{"compound": "In2Ga2S3Se", "space_group": "P3m1", "method": "r²SCAN+D3(BJ)", "remark": "without LO-TO splitting", "ω_max(Γ) [cm^-1]": 333}